Crystal & Space group & System & Method & Remark & Result \\
\hline
reaction Ru(acac)3* → Ru(CH3C(O)CHC(CH2)O)(acac)2* + H* on Ru(0001) precovered with 3.8 NH per nm² & - & 1.59 nm² cell, acac: acetylacetonate & RPBE//rev-vdW-DF2 & - & transition-state energy relative to that on the clean surface, both referenced to the gas phase 1.08 eV \\
Ta_Mo defect in a free-standing 2H-MoTe2 monolayer & - & - & rev-vdW-DF2 & depends on the cell's size; such values missed their lab check & (0/+1) thermodynamic transition level above the valence band edge -0.21 eV; (0/+1) thermodynamic transition level below the conduction band edge 1.31 eV; position of the +1/0 defect transition level relative to E_vac -5.29 eV \\
cubic AlIr & No. 221 & off-center N_Al & r2SCAN + defect scattering theory & not checked against measurements & Δρ0/c in the dilute limit 40.4 μΩ cm per at.% \\
amorphous InGaZnO4 quenched at 3 K/ps & - & O atom (neighbours Zn at 2.00 Å (which has 4 O), Zn at 2.01 Å (5 O), Zn at 2.07 Å (4 O), In at 2.18 Å (5 O); 2.35 Å from the defect) at interstitial H (charge 0; as H on metal; nearest metals Zn at 1.7 Å, Zn at 1.7 Å, Ga at 2.8 Å, In at 3.1 Å and In at 3.2 Å) & HSE06 on r2SCAN geometries & a learned potential made the glass; the structure isn't a minimum in HSE06; this form is never the stable one in HSE06 & one-third of the trace of the ¹⁷O hyperfine tensor -44.0 MHz; oxygen-17 principal hyperfine parameter A of smallest magnitude -13.0 MHz; principal value of A(¹⁷O) with the second-largest magnitude -14.0 MHz; principal ¹⁷O hyperfine coupling constant of largest magnitude -106 MHz \\
Si–N bond rupture upon H3PO4 attack on the silicon nitride model compound Si(NH2)3-NH2 in aqueous media & - & second alternative to the lowest reaction path found, via an associative mechanism, 3 extra explicit waters, c(etchant) = 1 mol/L & ωB97M-V/SMD//B3LYP-D4 & this method missed its lab check; ωB97M-V's Si-N barriers are far below those from measured etch rates & Gibbs free energy of activation ΔG‡ at 25 °C for the greatest climb from the reactants or any previously reached minimum 43.2 kJ/mol \\
cubic gold & No. 225 & Rh_Au at the (111) CTB & r2SCAN meta-GGA & not checked against measurements & segregation energy at the site closest to the fault plane (negative = bound) 0.065 eV; segregation energy at the lowest-energy site near the fault (negative = bound) 0.039 eV \\
amorphous In-Ga-Zn-O (In:Ga:Zn = 2:2:1) & - & O atom (bonded to 1 In, 1 Ga and 1 Zn at 1.80 to 2.08 Å), quenched sample no. 4, free of defects & r2SCAN meta-GGA & such values missed their lab check; a learned potential made the glass & ¹⁷O quadrupolar coupling constant C_Q 4.75 MHz; quadrupolar asymmetry 0.06 \\
gas-phase reaction MnCp(CO)2(OH2) → MnCp(CO)2 + H2O & - & - & a collision-limit estimate on PBE0-D3(BJ) & not checked against measurements; a ground state's spin is unsure; at the collision or kT/h limit & upper-bound log10 k(p→∞) at 200 °C, with k in s⁻¹ 13.0; upper-bound log10 k(p→∞) at 300 °C, with k in s⁻¹ 13.1; upper-bound log10 k(p→∞) at 400 °C, with k in s⁻¹ 13.1 \\
a Si dangling bond (backed by three C) near the interface of Al2O3 on 4H-SiC(0001) & - & 0.9 Å into the 4H-SiC from interface 1, the Si face, (0001), of 4H-SiC against Al2O3, total charge 0, reaction: Si• + H2 → Si-H + H & r2SCAN meta-GGA & one path at one site in one model; a doubtful saddle; no saddle lies above both ends; the H2 is bound to the site; the same calculation in HSE06 missed its lab check & relative energy of the transition state (zero: separated neutral dangling bond and H2 gas molecule) 1.10 eV \\
cubic indium oxide & - & Mo substituting for In (Mo_In), charge +3, on the In site with 6 O at 2.13 to 2.23 Å, atom: O with 1 Mo at 1.86 Å and 3 In at 2.36 to 2.44 Å, 1.9 Å from the defect & HSE06 ΔSCF on r2SCAN geometries & such values missed their lab check & change in oxygen 1s binding energy from its perfect-crystal value 2.04 eV \\
BN & F-43m & O on N's site next to a vacancy of N, in its lowest form at each charge & HSE06 hybrid DFT & the pair may not be bound; not checked against measurements & lowest eigenvalue of the elastic dipole tensor in charge state +2, with the Fermi level at the VBM (positive for lattice expansion) -1.8 eV; middle eigenvalue of the elastic dipole tensor, charge state +2, EF at the valence band maximum (positive for lattice expansion) 0.5 eV; maximum eigenvalue of the elastic dipole tensor Pij for q = +2 and EF = E_VBM (positive = expansive) 1.0 eV \\
the reaction CH2CHCH2* → CH2CHCH* + H* on Si-terminated NiSi2(111) & - & - & optB88-vdW//rev-vdW-DF2 & the same calculation in rev-vdW-DF2 missed its lab check & forward activation barrier from the adsorbed reactant 1.61 eV \\
monoclinic P21/c HfO2 with 3.12% cation-site Co doping and 1.56% of O sites vacant for charge compensation & - & stress-free, Hf31CoO63 SQS supercell, one configuration & HSE06 hybrid DFT & not checked against measurements & average ion-clamped dielectric constant ε∞ 4.24 \\
gas-phase reaction ReCl5 → ReCl4 + Cl & - & - & a collision-limit estimate on PBE0-D3(BJ) & not checked against measurements; a ground state's spin is unsure & upper-bound log10 k(p→∞) at 200 °C, with k in s⁻¹ -11.7; upper-bound log10 k(p→∞) at 300 °C, with k in s⁻¹ -6.7; upper-bound log10 k(p→∞) at 400 °C, with k in s⁻¹ -3.2 \\
amorphous In-Ga-Zn-O (In:Ga:Zn = 3:1:1) & - & O atom (bonded to 1 In, 1 Ga and 2 Zn; 2.77 Å from the defect) at an O vacancy holding one H (charge -1; as H on metal; the missing O was bonded to 2 In and 1 Zn; nearest metals Ga at 1.1 Å, Zn at 1.8 Å, Zn at 2.0 Å, In at 3.3 Å and Zn at 3.4 Å) & HSE06 on r2SCAN geometries & such values missed their lab check; a learned potential made the glass; it may ionize in a larger cell; metals trap two of the electrons, and in HSE06 such forms are almost never as stable as charge +1 & ¹⁷O quadrupolar coupling constant C_Q 3.40 MHz \\
isolated neutral Al–Zn atom pair & - & lowest-lying state found, measured from the free-atom dissociation limit & scalar-relativistic PBE0 & not checked against measurements & interaction energy at a separation of 0.5 Å 768.0 eV; interaction energy at a separation of 0.6 Å 448.9 eV; interaction energy at a separation of 0.7 Å 269.5 eV; interaction energy at a separation of 0.8 Å 158.5 eV; interaction energy at a separation of 0.9 Å 95.49 eV; interaction energy at a separation of 1 Å 59.86 eV \\